Calculated properties

Within r2SCAN, full-Heusler Ni2MnSb is found to have a shear modulus of elasticity of 28.7 GPa, an elastic modulus (E) of 81.0 GPa, a ν of 0.41, a crystal density of 8.91 g/cm^3, a B of 149 GPa and an elastic anisotropy (universal index) of 25. LaZn2Ga (space group Amm2) was studied in r2SCAN, where its shear modulus of elasticity equals 40.9 GPa, its elastic modulus (E) equals 102 GPa, its ν equals 0.25, its crystal density equals 6.92 g/cm^3, its B equals 67.9 GPa and its elastic anisotropy (universal index) equals 0.28.